Calculated properties

Formula	Space group	System	Method	Mean lasting moment of the Cr atoms by DMFT [μB]
CrP2O6	C2	double counting: following, kelvin: 600	PBEsol+DMFT at 600 K	3.9
monoclinic Na3CrF6	P21/c	double counting: following, kelvin: 600	PBEsol+DMFT at 600 K	2.9